Simulation summary

F<sub>3</sub>Sb (space group Ama2, orthorhombic)
functional: r2SCAN+rVV10
mean Bader basin volume (Sb): 17.9 Å³
mean Bader basin volume (F): 14.7 Å³

TiKBr3 (space group P1, no. 1)
functional: r2SCAN+U+rVV10
mean Bader charge (K): 0.87 e
mean Bader charge (Ti): 1.44 e
mean Bader charge (Br): -0.77 e